Simulation summary

With r2SCAN+rVV10, we obtain for AcCl3 [P63/m] a calculated direct gap E_g^dir of 5.58 eV. Calculations on Pb4Br5Cl3 [Pm] with HSE06 yield a calculated direct gap E_g^dir of 4.29 eV. With HSE06, we obtain for VMoSeS3 [P3m1] a calculated direct gap E_g^dir of 1.11 eV. With HSE06, we obtain for Lu4BiO4I [Cmmm] a calculated direct gap E_g^dir of 1.19 eV. Calculations on SrCaRhH5 [Imm2] with HSE06 yield a calculated direct gap E_g^dir of 1.38 eV. Calculations on NaMn2SbO6 [C2/m] with HSE06 yield a calculated direct gap E_g^dir of 2.38 eV. Calculations on NaTaWO6 [Imma] with HSE06 yield a calculated direct gap E_g^dir of 4.44 eV. With HSE06, we obtain for pyrite FeS2 a calculated direct gap E_g^dir of 2.23 eV. Calculations on CsCaSb [P4/nmm] with HSE06 yield a calculated direct gap E_g^dir of 2.40 eV. Calculations on La2NCl3 [Ibam] with PBE yield a calculated direct gap E_g^dir of 3.48 eV. Calculations on Rb2BaAs2 [R3m] with HSE06 yield a calculated direct gap E_g^dir of 0.95 eV, a mass density of 3.89 g/cc and an energy above the convex hull of competing phases of 21 meV per atom. Calculations on InMoF6 [Imma] with r2SCAN yield a calculated direct gap E_g^dir of 2.03 eV. Calculations on CsAgTe [P6_3/mmc] with HSE06 yield a calculated direct gap E_g^dir of 1.47 eV. Calculations on KNaCaSn [F-43m] with HSE06 yield a calculated direct gap E_g^dir of 1.48 eV. With HSE06, we obtain for CdSiP2 [I-42d] a calculated direct gap E_g^dir of 2.02 eV, a mass density of 3.96 g/cc and an energy above the convex hull of competing phases of -105 meV per atom. Experimentally, it has a smallest direct gap of 2.65 eV (chalcopyrite, 293 K, thermoreflectance) and a density of 4 g/cm³ (chalcopyrite). Calculations on RbSiF5 [Ima2] with PBE0 yield a calculated direct gap E_g^dir of 10.20 eV and a mass density of 3.30 g/cc. Calculations on LiBaSb [Pnma] with HSE06 yield a calculated direct gap E_g^dir of 1.05 eV. Calculations on BaCu2O2 [I4_1/amd] with HSE06 yield a calculated direct gap E_g^dir of 2.60 eV, a mass density of 5.92 g/cc and an energy above the convex hull of competing phases of -51 meV per atom. Calculations on Ba2Fe2O5 [Cmcm] with r2SCAN+U yield a calculated direct gap E_g^dir of 1.29 eV. Calculations on Fr9Mn2O2F9 [I4/mmm] with r2SCAN+U yield a calculated direct gap E_g^dir of 1.27 eV. With r2SCAN+rVV10, we obtain for BeAlReO6 [P-42_1m] a calculated direct gap E_g^dir of 3.96 eV. Calculations on Ruddlesden–Popper Sr2FeO3F with PBE yield a calculated direct gap E_g^dir of 1.16 eV. With r2SCAN, we obtain for Na2RuTaO6 [R-3] a calculated direct gap E_g^dir of 1.07 eV. Calculations on Ba4MgO5 [Cmc2_1] with r2SCAN yield a calculated direct gap E_g^dir of 3.14 eV.